DFT results

In5GaAs2P4 (Pm) | MACE-MPA-0+D3(BJ) (machine-learned potential) | shear modulus (Hill average) 26.77 GPa | Young's modulus (Hill average) 70.99 GPa | highest zone-centre vibration of the computed cell 337.2 cm⁻¹ | energy of mixing from In5GaP6 and In5GaAs6 in the Pm structure 2.980 meV/atom
BaCa3Ti4O12 (Im-3m) | rigid-ion Morse (force field) | shear modulus (Hill average) 87.68 GPa | Young's modulus (Hill average) 225.0 GPa | highest zone-centre vibration of the computed cell 796.4 cm⁻¹